Computed values

crystal & symmetry & case & method & remark & result \\
\hline
nonpolar orthorhombic Pbcn polymorph of HfO$_2$ at an Ti cation fraction of 6.25% & - & clamped to the polar phase's (001) plane at 0% biaxial strain, in its own lowest orientation, one quasi-random Hf30Ti2O64 cell & DFT-LDA & not checked against measurements & pseudocubic lattice parameter, shortest axis 4.958 Å; pseudocubic lattice parameter b$_{pc}$, with a$_{pc}$ ≤ b$_{pc}$ ≤ c$_{pc}$ 5.170 Å; largest pseudocubic lattice parameter 5.540 Å \\
As substituting for Si at the coincidence interface of tetragonal MoSi2(110) with two sheets of graphene & - & one solute atom per 0.71 nm², matched at 4:13 surface cells, rotated by 13.9°, graphene strained by 2.1% and 1.8% & RPBE+D4 & the same calculation in r2SCAN missed its lab check; an idealized interface, with no sites tried inside the graphene & free-surface minus interface segregation energy per solute atom (Rice-Wang, negative = embrittling), with the solute on the MoSi$_2$ fracture surface 0.07 eV \\
interstitial hydrogen near the 4H-SiC(1$\bar{1}$00)/SiO$_2$ interface & - & 5.6 Å into the 4H-SiC from interface 2, bonded to 1 C at charge +1, bonded to 4 Si at charge -1 & TASK & one site in one model; the same calculation in HSE06 missed its lab check & E(+1/-1) − E$_V$ in terms of the 4H-SiC valence band edge 1.44 eV \\
H diffusing along the (11$\bar{2}$4)[1$\bar{1}$00] STGB of hcp Ru & - & - & r2SCAN meta-GGA & this method missed its lab check & E$_{segr}$ vs the solute in its ground-state site in bulk Ru (<0 = bound) -0.40 eV \\
elementary step SiH$_2$Cl$_2$* → SiH$_2$Cl* + Cl* on the Ni/Si-terminated NiSi(111) surface precovered by 1.3 iPr-amd nm⁻² & - & 1.54 nm² cell, iPr-amd: N,N'-diisopropylacetamidinate & r2SCAN+rVV10//rev-vdW-DF2 & the same calculation in rev-vdW-DF2 missed its lab check on clean surfaces' barriers & E$_{TS}$ − E$_{IS}$, with the adsorbed reactant as initial state 0.53 eV; reverse reaction barrier with respect to separately adsorbed products 1.91 eV; E$_{TS}$ − E(gas-phase reactant) -0.02 eV \\
Ir & Fm-3m & (5 5 -1) surface, unreconstructed, vicinal to (110) & LDA on rescaled PBEsol geometries & not checked against measurements & WF 5.35 eV \\
CTi & Fm$\bar{3}$m & beryllium interstitial & r2SCAN meta-GGA & not checked against measurements & dissolution energy of Be, referenced to bulk Be 2.37 eV \\
3C-CSi & F$\bar{4}$3m & substitutional nickel on the silicon site, 3C polytype, charge 0, spin 1, about Cs symmetry, nucleus: Si with 4 C at 1.88 to 1.90 Å, 3.09 Å from the atom with the most spin & PBEsol on HSE06 geometries & - & Voronoi spin population of the atom 0.007 electrons \\